formula	space group	system	functional	remark	result
m-hafnium dioxide	-	In atom occupying a Hf lattice site adjacent to an interstitial H atom (In_Hf–H_i), ground-state structure at each charge state q	DD-r2SCAN	not checked against measurements	transition level above valence band (+1/0) 0.82 eV; pressure coefficient of the transition level's height above the valence band (+1/0) -3 meV/GPa; pressure coefficient of the transition level's depth below the conduction band (+1/0) 10 meV/GPa
zinc-blende ZnS	F-43m	P on S's site, charge +3, C1 symmetry, atom: the defect's P, with 2 S and 2 Zn as neighbours	r2SCAN	the defect has a further local mode, which wasn't calculated; the cell may be too small	on-site force constant (stiffest axis, with all other atoms held) 15.0 eV/Å²; on-site force constant (middle axis, with all other atoms held) 12.2 eV/Å²; on-site force constant (softest axis, with all other atoms held) 9.35 eV/Å²
reactant complex of the gas-phase protolysis Cu(hfac)(vtms) + N2H4 → Cu(NH2NH)(vtms) + Hhfac	-	singlet; Hhfac: hexafluoroacetylacetone (enol), hfac: hexafluoroacetylacetonate, vtms: vinyltrimethylsilane, SiC5H12	PW6B95-D3(BJ)//ωB97X-D3(BJ)	not checked against measurements	enthalpy at 298 K relative to the separated reactants -53.2 kJ/mol
carbon	Fd-3m	substitutional Bi impurity (BiC), zero net charge, N↑ − N↓ = 1	r2SCAN + T-matrix and Boltzmann transport	this method missed its lab check; leaves out scattering by the defect's spin or reorientation; rough, as it's largely extrapolated to long waves	lattice thermal conductivity at 300 K (1e21 defects/cm³) 62.4 W/(m K)
Ga2O3 in the amorphous state	-	Ga atom (bonded to 4 O; 3.01 Å from the defect) at an O vacancy holding one H (charge +1; as H on metal; the missing O was bonded to 3 Ga; nearest metals Ga at 1.7 Å, Ga at 2.1 Å, Ga at 2.3 Å, Ga at 3.3 Å and Ga at 3.3 Å)	LAK on r2SCAN geometries	such values missed their lab check; a learned potential made the glass	quadrupole coupling C_Q of ⁷¹Ga -15.0 MHz
gas-phase dissociation Co(CO)(NO)(thf)⁻ (in loosely held pieces) → Co(CO)(thf) + NO⁻	-	thf: tetrahydrofuran	ωB97M-V//ωB97X-D3(BJ)	not checked against measurements; spin-contaminated	dissociation energy at 0 K 2.34 eV
Ga-site vacancy close to the Al2O3/In0.5Ga0.5As(001) interface (As-terminated substrate)	-	8.4 Å into the In0.5Ga0.5As from interface 2, lower As-terminated (001) In0.5Ga0.5As surface against Al2O3, 4 As nearest neighbours	r2SCAN	one site in one model; a metastable level in HSE06; the same calculation in HSE06 missed its lab check	transition level above valence band of In0.5Ga0.5As (-1/-2) 0.02 eV
single Si adatom on the Al(110) surface	-	-	transition-state theory on r2SCAN+rVV10	this method missed its lab check on barriers	rate per path of hopping in the easiest direction (25 °C) 0.073 s⁻¹; rate per path of hopping in the easiest direction (100 °C) 43 s⁻¹; rate per path of hopping in the easiest direction (250 °C) 60000 s⁻¹; rate per path of hopping in the easiest direction (400 °C) 3.4e+06 s⁻¹
β-Si3N4(0001) surface terminated with 6.0 NH2 and 6.0 NH per nm²	-	band of the Si-N stretch of NH bonded to Hf and Si (one mode per cell) at the reacting site after the step N-H* + Hf(MeCp)2Me(OMe) → N-Hf(MeCp)2(OMe)* + CH4, in-plane cell area of 1.5 nm²	rev-vdW-DF2	the product may have lower forms	mean length of the stretching bonds 1.735 Å
Be-substituted ZnO in the layered hexagonal phase, kept flat, with Be at 25% cation-site occupancy	-	epitaxially strained to the (0001) plane of the wurtzite phase at +1% biaxial strain, single Zn36Be12O48 SQS	HSE06 on r2SCAN+rVV10 geometries	not checked against measurements	energy relative to the wurtzite film 208.3 meV per formula unit
F-terminated bixbyite In2O3(111) (3.4 F nm⁻²)	-	ligand transfer F* + Zn(CH3)2 → CH3* + ZnF(CH3), which hands CH3 to a top In atom (originally bonded to 3 O and 3 F), surface area of 1.78 nm² per cell	r2SCAN+rVV10	this method missed its lab check on barriers; a higher saddle may lie on the way; the barrier may be largely the molecule's release from another site	transition-state energy (relative to the separated reactants) 0.18 eV; reverse barrier (from the adsorbed products) 0.86 eV
2H-aluminum nitride	-	W atom occupying an Al lattice site (WAl), total magnetization (μB): 1 for q = +2, 2 for q = +1	DD-r2SCAN	-	mass-weighted displacement ΔQ between the charge states (+2/+1) 1.43 amu^½ Å; largest displacement of an atom between the charge states (+2/+1) 0.09 Å